Computed values

## monoclinic ScInGaAlS$_{6}$ in Cm
LDA results
remark: doubtful: it includes the strain energy of another functional's geometry
energy of mixing from In2GaAlS6 and Sc2GaAlS6 in the Cm structure: 1.167 meV/atom